Simulation summary

Be₂HgZnS₄ (beryllium mercury zinc sulfide) in Cm, no. 8, neutral Li in an interstitial position (Liᵢ), simulation box of 32 atoms
functional: PBEsol
total magnetic moment per cell: 0.926 μB
maximum site-projected spin moment: 0.154 μB

Pd-Ag compound PdAg₃ in Pmmn, no. 59, (100) surface plane, t_film = 11.6 Å
functional: PBEsol
surface energy per unit area: 1.1 J/m²

La3Ga2Ge4 in C2/m
functional: PBEsol
remark: without LO-TO splitting
highest optical phonon frequency at Γ: 223 cm^-1

CaMnSb₂ (calcium manganese antimonide) in P4/nmm, no. 129
functional: r2SCAN
remark: not the ground state
net magnetization: 1.0 Bohr magnetons per atom

YbNiC₂ (ytterbium nickel carbide) in Amm2, no. 38
functional: r2SCAN
remark: 4f moments left out
mean density of states in a window of roughly ±0.2 eV centred on E_F: 0.093 states/eV per atom
maximum site-projected spin moment: 0.000 μB

Co₄Ge₃Nb₄Si in P-43m, no. 215
functional: r2SCAN
K_0: 199 GPa

Hf-Au compound HfAu₅ in Cmmm, no. 65
functional: r2SCAN+D3(BJ)
mean atomic volume: 18 Å³/atom

RhCo in I41/amd, (100) surface, 5.4 Å film
functional: r2SCAN
remark: doubtful
surface energy per unit area: 2.4 J/m²

Cr-Pd-Cu compound CrPd₃Cu₃, (0001)-oriented film, ~11 Å thick, indexed on the ordered crystal's axes, outermost Cr replaced by V
functional: HSE06
calculated band gap E_g: 0.0 eV

ditin trioxide, nanosheet
functional: PBEsol
EA: 3.5 eV

ScBiS₂ (scandium bismuth sulfide) in C2/c, no. 15
functional: PBEsol
mean atomic volume: 24 Å³/atom

V-Rh-Pt compound V₃Rh₂Pt₃ in Pm, no. 6
functional: MACE-MPA-0 (machine-learned potential)
mean atomic volume: 14 Å³/atom